{"formula": "gas-phase reaction HfCpCl3 + Si(O)(OSiH3)2 → Hf(OSiCl(OSiH3)2)CpCl2", "case": "second reactant: a molecular model of a silanone, which is an Si=O; surface modeled: silica", "xc": "r2SCAN-D4//ωB97X-D3(BJ)", "remark": "not checked against measurements", "enthalpy of reaction at 298 K [kJ mol⁻¹]": -288.8}
{"formula": "reaction of AlCl3 with H2O2 to form Al(OOH)Cl2 and HCl in the gas phase", "xc": "PBE0-D3(BJ)//ωB97X-D3(BJ)", "enthalpy of reaction at 298 K [kJ mol⁻¹]": 9.5}
{"formula": "gas-phase ligand-exchange reaction In(CH3)3 + AlCl3 → In(CH3)2Cl + Al(CH3)Cl2", "xc": "CCSD(T)//ωB97X-D3(BJ)", "remark": "not checked against measurements", "enthalpy of reaction at 298 K [kJ mol⁻¹]": -19.7}
{"formula": "the gas-phase reaction AlH2F → AlHF + H", "xc": "ωB97M-V//PBE0-D3(BJ)", "remark": "not checked against measurements", "reaction enthalpy at 298 K [kJ mol⁻¹]": 358.6}
{"formula": "reaction of ScBr3 with Si2H6 to form Sc(SiH3)Br2 and SiH3Br in the gas phase", "xc": "PW6B95-D3(BJ)//ωB97X-D3(BJ)", "remark": "not checked against measurements", "enthalpy of reaction at 298 K [kJ mol⁻¹]": 137.2}
{"formula": "gas-phase reaction SiH2(NMe2)2 + H2O → SiH2(NMe2)(OH) + HNMe2", "xc": "ωB97M(2)//PBE0-D3(BJ)", "remark": "not checked against measurements", "reaction enthalpy at 298 K [kJ mol⁻¹]": -36.8}
{"formula": "the gas-phase reaction SnH3(OiPr) → SnH2 + iPrOH", "xc": "PBE0-D3(BJ)", "remark": "not checked against measurements", "reaction enthalpy at 298 K [kJ mol⁻¹]": 92.6, "ΔS_rxn at 298 K and 1 bar [J/(mol K)]": 154}
{"formula": "gas-phase reaction Ta((CH3)3CN)(N(CH3)2)3 → TaH((CH3)3CN)(N(CH3)2)2 + CH3NCH2", "xc": "ωB97M(2)//PBE0-D3(BJ)", "remark": "not checked against measurements", "reaction enthalpy at 298 K [kJ mol⁻¹]": 186.3}
{"formula": "gas-phase reaction Zn(OtBu)2 + HF → ZnF(OtBu) + tBuOH", "xc": "ωB97M-V//PBE0-D3(BJ)", "remark": "not checked against measurements", "reaction enthalpy at 298 K [kJ mol⁻¹]": -30.7, "reaction Gibbs free energy at 298 K and 1 bar [kJ mol⁻¹]": -41, "reaction Gibbs free energy at 500 K and 1 bar [kJ mol⁻¹]": -50, "reaction Gibbs free energy at 700 K and 1 bar [kJ mol⁻¹]": -59}
{"formula": "gas-phase reaction V(NtBu)(OiPr)3 → V(NtBu)H(OiPr)2 + Me2CO", "xc": "r2SCAN-D4//PBE0-D3(BJ)", "remark": "not checked against measurements", "reaction enthalpy at 298 K [kJ mol⁻¹]": 183.8}
{"formula": "gas-phase ligand-exchange reaction AlF3 + TiCl4 → AlClF2 + TiCl3F", "xc": "CCSD(T)//ωB97X-D3(BJ)", "remark": "not checked against measurements", "enthalpy of reaction at 298 K [kJ mol⁻¹]": 10.7}
{"formula": "the gas-phase ligand exchange ZnCl2 + Si2H6 → ZnHCl + SiH3SiH2Cl", "xc": "PBE0-D3(BJ)//ωB97X-D3(BJ)", "remark": "not checked against measurements", "enthalpy of reaction at 298 K [kJ mol⁻¹]": 25.2}
{"formula": "gas-phase reaction TaCl5 + SiH4 → TaHCl4 + SiH3Cl", "xc": "ωB97M-V//PBE0-D3(BJ)", "remark": "not checked against measurements", "reaction enthalpy at 298 K [kJ mol⁻¹]": 30.4, "reaction Gibbs free energy at 298 K and 1 bar [kJ mol⁻¹]": 22, "reaction Gibbs free energy at 500 K and 1 bar [kJ mol⁻¹]": 16, "reaction Gibbs free energy at 700 K and 1 bar [kJ mol⁻¹]": 10}
{"formula": "gas-phase reaction InH2(OMe) → InH3 + HCHO", "xc": "ωB97M-V//PBE0-D3(BJ) in PySCF", "remark": "not checked against measurements", "reaction enthalpy at 298 K [kJ mol⁻¹]": 117.9}
{"formula": "gas-phase abstraction Ir(MeCp)(chd) + NH2 → Ir(cyclo[C(CH2)CHCHCHCH])(chd) + NH3", "case": "chd: 1,3-cyclohexadiene", "xc": "PW6B95-D3(BJ)//ωB97X-D3(BJ)", "remark": "the same calculation in ωB97M-V missed its lab check on transition metals' reaction enthalpies", "enthalpy of reaction at 298 K [kJ mol⁻¹]": -66.0}
{"formula": "gas-phase ligand exchange Ru(Me-amd)2(CO)2 + Si2H6 → RuH(Me-amd)(CO)2 + CH3NC(CH3)N(CH3)SiH2SiH3", "case": "Me-amd: N,N'-dimethylacetamidinate", "xc": "r2SCAN-D4//ωB97X-D3(BJ) (ωB97X-V for some structures)", "remark": "not checked against measurements", "enthalpy of reaction at 298 K [kJ mol⁻¹]": 13.1}
{"formula": "gas-phase reaction IrCp(chd) + NH3 → Ir(NH2)(chd) + CpH", "case": "chd: 1,3-cyclohexadiene", "xc": "CCSD(T)//PBE0-D3(BJ)", "remark": "not checked against measurements", "reaction enthalpy at 298 K [kJ mol⁻¹]": 190.3}
{"formula": "gas-phase ligand-exchange reaction Al(CH3)2Cl + Al(C2H5)3 → Al(C2H5)(CH3)2 + Al(C2H5)2Cl", "xc": "r2SCAN-D4//ωB97X-D3(BJ)", "remark": "not checked against measurements", "enthalpy of reaction at 298 K [kJ mol⁻¹]": -1.1}
{"formula": "gas-phase reaction of MoCl4 with Si2H6 giving the oxidative-addition product Mo(SiH3)2Cl4", "xc": "CCSD(T)//ωB97X-D3(BJ)", "remark": "the same calculation in ωB97M-V missed its lab check on transition metals' reaction enthalpies", "enthalpy of reaction at 298 K [kJ mol⁻¹]": 91.7}
{"formula": "the gas-phase reaction RuCp(allyl)(CO) + H2 → RuCpH(CO) + propene", "xc": "ωB97M-V//PBE0-D3(BJ)", "remark": "not checked against measurements", "reaction enthalpy at 298 K [kJ mol⁻¹]": 124.8, "reaction Gibbs free energy at 298 K and 1 bar [kJ mol⁻¹]": 99, "reaction Gibbs free energy at 500 K and 1 bar [kJ mol⁻¹]": 82, "reaction Gibbs free energy at 700 K and 1 bar [kJ mol⁻¹]": 67}
{"formula": "the gas-phase reaction Al(iPr-amd)Cl2 → AlCl2 + iPr-amd", "case": "iPr-amd: N,N'-diisopropylacetamidinate", "xc": "r2SCAN-D4//PBE0-D3(BJ)", "remark": "not checked against measurements", "reaction enthalpy at 298 K [kJ mol⁻¹]": 501.9}
{"formula": "gas-phase reaction HfCl3(OEt) → HfHCl3 + MeCHO", "xc": "ωB97M-V//PBE0-D3(BJ)", "remark": "not checked against measurements", "reaction enthalpy at 298 K [kJ mol⁻¹]": 262.8, "reaction Gibbs free energy at 298 K and 1 bar [kJ mol⁻¹]": 215, "reaction Gibbs free energy at 500 K and 1 bar [kJ mol⁻¹]": 179, "reaction Gibbs free energy at 700 K and 1 bar [kJ mol⁻¹]": 144}
{"formula": "vapor-phase abstraction reaction of SiH4 with oxygen atoms producing SiH3 and OH", "xc": "PW6B95-D3(BJ)//ωB97X-D3(BJ)", "enthalpy of reaction at 298 K [kJ mol⁻¹]": -45.2}
{"formula": "the gas-phase abstraction IrCl3 + SiH3 → IrCl2 + SiH3Cl", "xc": "PBE0-D3(BJ)//ωB97X-D3(BJ)", "remark": "the same calculation in ωB97M-V missed its lab check on transition metals' reaction enthalpies; strong spin-orbit coupling is left out", "enthalpy of reaction at 298 K [kJ mol⁻¹]": -201.2}